DFT results

Compound & Space group & System & Method & Electron affinity (EA) [eV] \\
\hline
PbSnSeTe(11$\bar{2}$0) surface & R3m & film thickness 4.4 Å & DFT (PBE) & 3.59 \\